{"formula": "Sr3MgIn2", "sg": "P4/mmm", "xc": "r²SCAN", "ΔEf [eV per atom]": -0.38}
{"formula": "Sr2Pd4ZnSb3", "sg": "P-4m2", "xc": "r²SCAN", "⟨V_Bader⟩(Sr) [Å3]": 19.3, "⟨V_Bader⟩(Pd) [Å3]": 22.7, "⟨V_Bader⟩(Zn) [Å3]": 16.8, "⟨V_Bader⟩(Sb) [Å3]": 26.0}